Zr4C2AsSe [P-6m2]
functional: r2SCAN
density: 6.832 g/cm³
mean NN distance: 2.458 Å
lattice parameter a: 3.479 Å
c: 12.59 Å
avg. NN distance at the Zr site (3 neighbors): 2.356 Å

Hf2ZrSnS8 [P1], at 1.5 GPa
functional: r²SCAN+D3(BJ)
remark: doubtful
electron effective mass m*: 0.53 m_0